Simulation summary

compound	symmetry	case	theory	remark	result	expt.
SSeSn2	P21/m	-	DFT (r2SCAN)	-	magnetic moment per atom 0.00 μB per atom	-
Fe4K2O7	P-31m	gap: HSE06, wavelength: 248, thickness: 500	r²SCAN+U with independent particles and HSE06's gap	-	polarization-dependent absorption edge shift 0.05 eV; α at λ = 248 nm 42.57 per μm; maximum theoretical power conversion efficiency (PCE) of a solar absorber layer 500 nm thick 0.3 %; high-frequency dielectric constant ε_∞ in the independent-particle approximation 4.29; V_d 15.9	-
CaSiTeO6	P312	-	hybrid DFT (HSE06)	-	E_f -2.17 eV per atom	-
BeCu2GeTe4	I-4	-	an independent-particle absorption spectrum (r²SCAN, shifted to HSE06's gap)	-	computed optical absorption edge minus bandgap 0.40 eV; birefringence (λ = 589 nm) 0.159; RI at 589 nm 2.99	-
In2Bi	P63/mmc	(21-30) surface	r²SCAN+rVV10	perhaps lowered by a distortion	surface energy γ 0.48 J/m²	-
CaFeO2	P-421m	(1 0 1) facet	DFT (r2SCAN)	-	surface energy γ 0.94 J/m²	-
AlCu2GaO4	P-3m1	-	a fit to the RPA's screening (on r²SCAN's bands)	-	screening wave vector 1.40 Å⁻¹	-
La4Cu3Sb8	I-42m	-	DFT (r2SCAN)	-	bulk modulus B_0 67 GPa	-
O6Sr2TaY	I4/m	-	MPB, on r²SCAN with the gap of HSE06	-	shortest wavelength with anomalous dispersion in a waveguide 598 nm	-
In2Si2O7	C2/m	-	Boltzmann equation in r²SCAN	-	fractional contribution of intermode tunnelling to κ_ph at room temperature from the phonon Boltzmann equation in r2SCAN 2.75 %; ratio of maximum to minimum directional lattice thermal conductivity at room temperature from the Boltzmann transport equation with the r2SCAN functional 1.35; lattice thermal conductivity along the least conductive direction at room temperature (BTE, r2SCAN) 8.09 W/mK; mean ratio of phonon line width to phonon frequency at room temperature (DFT-BTE, r2SCAN) 1.64 %; average κ_L at room temperature (BTE, r2SCAN) 9.30 W/mK; direction-averaged κ_L (r2SCAN, 300 K, 20 nm grains) 3.41 W/mK	-
KMo2O8Sm	I-4	-	DFT (r2SCAN)	-	volume 14.0 Å³ per atom	-
ZnInAsSe	Pmn21	temperature: 600, bands: hse06, carriers: holes, doping: 19	strained cells' stresses (r²SCAN+rVV10)	-	longitudinal elastic modulus (AMSET input) 99 GPa	-
BiLa4Pt2	I-42d	-	r²SCAN+rVV10	-	spectral width of the hyperbolic region 0.00 eV; chroma C* 2; CIE L* 71.5; red–green coordinate a* 2; CIELAB yellow-blue coordinate b* -1; lowest principal plasma energy 1.99 eV	-
Cu2S2SiTe2Zn	C2	-	DFT (r2SCAN)	-	volume 22.0 Å³ per atom	-
AgAlSTe	Cc	-	r²SCANh, of the electrons alone, at long wavelengths	-	birefringence magnitude 0.095; RI 2.478	-
Hf8C5	R-3m	-	DFT (r2SCAN)	-	bulk modulus B_0 178 GPa	-
Al4O8Si	C2/m	-	hybrid DFT (HSE06)	-	300 K lattice thermal conductivity (LTC) along a from the Peierls–Boltzmann equation using HSE06 17.25 W/mK; κ_L along b at room temperature (BTE, HSE06) 42.67 W/mK; c-axis lattice thermal conductivity at room temperature from the Boltzmann transport equation with HSE06 22.50 W/mK; MFP below which phonons contribute 50% of κ_lat at room temperature (HSE06, BTE) 49.3 nm; isotropic average of κ_l at room temperature in the absence of isotopic disorder (HSE06 Boltzmann transport calculation) 28.28 W/mK; proportion of heat-carrying phonon scattering due to 4-phonon interactions at room temperature (Peierls-Boltzmann equation, HSE06 hybrid functional) 3.4 %	-
AlMo4S8	F-43m	-	DFT (r2SCAN)	-	absorption length at 30.4 nm (TDDFT) 25.8 nm; absorption length at 58.4 nm (TDDFT) 8.7 nm; reflectance at a wavelength of 30.4 nm from time-dependent density functional theory 0.23 %; reflectance at a wavelength of 58.4 nm from time-dependent density functional theory 27.4 %; 1/e absorption depth at 30.4 nm normalised to that at 58.4 nm 3.0	-
Ga2MnSe4	I-42m	-	DFT (r2SCAN)	-	magnetic moment per atom 0.00 μB per atom	-
HfTiW4	F-43m	-	DFT (r2SCAN)	-	E_f -0.06 eV per atom	-
Sc4Se3S2	C2/m	-	DFT (PBEsol)	-	bulk modulus B_0 67 GPa	-
CrB-type ScSi	Cmcm	-	Meep, on r²SCAN	-	WGP ER (λ = 193 nm) 22.0 dB; transmission of the wire grid at 193 nm 33 %	-
N4Sc3Zr	Cmmm	-	anisotropic Eliashberg theory in r²SCAN	-	anisotropic Eliashberg Tc with the r2SCAN functional (incl. SOC correction, if any) 0.2 K	-
BiCu3S3	P212121	-	DFT (r2SCAN)	-	E_f -0.29 eV per atom	formation enthalpy -209.9 kJ/mol (298 K, EMF)